delta-hafnium nitride; r2SCAN (remark: without LO-TO splitting); top optical phonon: 497 cm⁻¹
ZrNbN₂ [P6̄m2, no. 187], fixed TiNbN₂ cell; r2SCAN; density of states within about 0.2 eV of the Fermi level: 0.337 states/eV per atom; mean Fermi velocity: 4.800 10⁵ m/s
In2ClBr, sheet, +2% biaxial strain in its plane; PBE (remark: doubtful); ionization potential: 5.0 eV
Sc2InBN4 [P2/m]; LDA; volume: 12 Å³ per atom